DFT results

crystal & space group & system & theory & remark & result \\
\hline
NbWCrN3 & Cm & - & PBEsol & - & density of states N(E) averaged over approximately E_F ± 0.4 eV 0.309 states/eV per atom; largest atomic spin magnetic moment 2.217 Bohr magnetons \\
Cr3Si-type AlMo3 & - & In atom occupying an Al lattice site, 12.5% In doping & r²SCAN+rVV10 & - & density of states N(E) averaged over approximately E_F ± 0.4 eV 0.430 states/eV per atom \\
Ta2Te3 & - & Se substituting for Te (site 1 of 3) in a sheet, 1 in 18 & r²SCAN & - & density of states N(E) averaged over approximately E_F ± 0.4 eV 0.331 states/eV per atom \\
tetragonal Al2GaMgZn & I4mm & Pb atom occupying a Mg lattice site, site fraction 1/5 & PBEsol & - & density of states N(E) averaged over approximately E_F ± 0.4 eV 0.261 states/eV per atom \\
monoclinic Cr3Rh4 & C2/m & - & AM05 & - & density of states N(E) averaged over approximately E_F ± 0.4 eV 1.218 states/eV per atom \\
rhombohedral AgAuLaPd & R3m & - & r²SCAN+SOC & - & density of states N(E) averaged over approximately E_F ± 0.4 eV 0.396 states/eV per atom \\
monoclinic AsSb2Se2 & C2/m & Bi atom occupying a Sb lattice site (3-fold site), site fraction 1/12 & rVV10 & - & density of states N(E) averaged over approximately E_F ± 0.4 eV 0.101 states/eV per atom \\
trigonal Al2C4W3Zr3 & P3m1 & neutral antisite W on the Zr sublattice (site 3 of 3), 48-atom host supercell & r²SCAN-L & - & density of states N(E) averaged over approximately E_F ± 0.4 eV 0.435 states/eV per atom \\
tetragonal MoNiTi4 & P4/mmm & - & vdW-DF-C09 & - & density of states N(E) averaged over approximately E_F ± 0.4 eV 1.391 states/eV per atom \\
orthorhombic Al4CuNi3 & Pmmm & Co atom occupying a Cu lattice site, site fraction 1/4 & r²SCAN & - & density of states N(E) averaged over approximately E_F ± 0.4 eV 0.381 states/eV per atom \\
monoclinic AuNiTe4 & P2/m & neutral Te vacancy (4-fold site), 24-atom host supercell & HSE06 & - & density of states N(E) averaged over approximately E_F ± 0.4 eV 0.358 states/eV per atom \\
hexagonal As3Ga3Sc10 & P-62m & Ti atom occupying a Sc lattice site (next to 3 As, 3 Ga and 2 Sc), 10% Ti doping & optB88-vdW & doubtful: the average over energy may be far from the value at the Fermi level itself, and can even change the other way & density of states N(E) averaged over approximately E_F ± 0.4 eV 0.842 states/eV per atom \\